First-principles data

| formula | symmetry | case | theory | remark | result |
|---|---|---|---|---|---|
| Ti6InPb | P-6m2 | - | PET-OMAD-S (machine-learned potential) | - | atomic volume 17.7 A^3/atom |
| PdPt2Ni2 | Imm2 | - | EAM (force field) | - | atomic volume 13.3 A^3/atom |
| TiIrO4 | P21/c | - | GGA-PBEsol | - | density of states within about 0.4 eV of the Fermi energy 0.380 states/eV per atom |
| orthorhombic BaPbZr2O6 | Pmm2, #25 | +2% isotropic strain within the (001) plane | GGA-PBE | doubtful | directional harmonic mean hole mass ⟨1/m_h*⟩⁻¹ 1.696 m_e |